DFT results

r2SCAN with HSE06 band edges predicts that the point defect Ta_Zr in orthorhombic Zr3N4 (space group Pnma) (Wyckoff 4c, x = 0.07, y = 0.25, z = 0.12) (remark: further charges may be stable) has a (+/0) donor level above the valence band of 1.98 eV.

HSE06 predicts that the point defect H_i in monoclinic Cu2HgSiTe3S (space group Cm) has a (+/-) transition level above the valence band of 0.52 eV and a (+/-) transition level below the conduction band of 0.26 eV.